Simulation summary

At the DD-RSH-CAM level, interstitial Li in alpha-NbO2 (remark: a lower state may be missing; this method missed its lab check) shows an upper limit of the stable charge-state range of 1 e and a lowest charge state that is stable of 0.00 e.